Simulation summary

Formula & Symmetry & System & Theory & Result \\
\hline
BaZnGa & Pnma & - & HSE12s & density of states within about 0.4 eV of the Fermi level 0.610 states/eV per atom \\
ordered Hf$_{0.6}$Zr$_{0.4}$Se$_2$ & - & 2D form & mBEEF & ionization energy 6.2 eV \\